r²SCAN+rVV10 predicts that Pt₂NiTe₆ (space group C2/m) has a Fermi-level DOS including spin-orbit effects of 0.39 per eV per atom.
r²SCAN+rVV10 predicts that Rb₃Cs₃Te₂Se₄ (space group P6̄2m) has an average Bader volume per Cs atom of 41.8 Å³, an average Bader volume per Rb atom of 30.7 Å³, an average Bader volume per Te atom of 54.0 Å³ and an average Bader volume per Se atom of 42.9 Å³.
r²SCAN+rVV10 shifted to the HSE06 gap gives Er₂HoTl₃Te₆ (space group C2/m) a refractive index for 589 nm light polarised parallel to the b-axis of 3.45, a na(589 nm) of 3.45 and a n(589 nm, E ⊥ ab) of 3.54.
DFT-r2SCAN predicts that Zn₄FeTi (space group F4̄3m) has a bare plasma frequency ωpl of 3.48 eV, a root-mean-square Fermi velocity of 4.16 ×10⁵ m/s, a bulk resistivity × electron mean free path of 18.1 ×10⁻¹⁶ Ω m² and a current spin polarisation P of 12 %.
DFT-r2SCAN gives InAg₃La₂ (space group Fmmm) a dNN(Ag–Ag) of 2.82 Å, a first-neighbor distance r(Ag–In) of 2.83 Å and a first-neighbor distance r(La–Ag) of 3.32 Å.
DFT-r2SCAN predicts that Cu₈Ni₄Ca (space group I4/mmm) has a resistivity × MFP, worst axis of 12.5 ×10⁻¹⁶ Ω m².
DFT-r2SCAN gives Zn₇Mg₄ (space group C2/m) a CIELAB lightness L* of 91, a colour parameter a* of 0.00, a b* coordinate in CIELAB colour space of -1 and a CIELAB chroma C* of 1.
DFT-r2SCAN predicts that scandium digermanide (ScGe₂) (space group I4₁/amd) has an average Bader volume per Sc atom of 11.2 Å³ and an average Bader volume per Ge atom of 22.0 Å³.